Simulation summary

HSE06 hybrid DFT run on CoIn2NiSb2 (R3m), +1% biaxial strain in (10-10), no Poisson relaxation finished: computed band gap = 0.00 eV
PBEsol+DMFT run on STeV (P-6m2) finished: computed band gap = 0.00 eV
HSE06 hybrid DFT run on Nb3Mo3RuRh (Pmm2) finished: computed band gap = 0.00 eV
HSE06 hybrid DFT run on Cd2Mg2SeTe5Zn2 (C2) finished: computed band gap = 2.02 eV
DFT-LDA run on GeLiOsTa (F-43m) finished: computed band gap = 0.47 eV
HSE06+D3 run on H2INa (P21/m) finished: computed band gap = 5.44 eV
HISS run on rock-salt NY (Fm-3m), +1.5% strain applied along the [001] axis finished: computed band gap = 1.59 eV [measured: unstrained NY (Fm-3m): band gap 1.5 eV]
r2SCAN meta-GGA run on Ti2FeAl3 (R-3m) finished: computed band gap = 0.00 eV